r2SCAN+rVV10 gives the etch step (*Ge)(*GeH)2Ge• + CH3F(g) → (*Ge)(*GeH)2GeF + CH3(g) (the dangling bond taking F from CH3F) on Ge(110), with one H on each top Ge atom (1.36 nm² cell) (remark: its k-points omit Γ, so the gap may be too wide) a lowest unoccupied energy level of the slab relative to vacuum after the reaction step and removal of any gaseous product of -3.05 eV.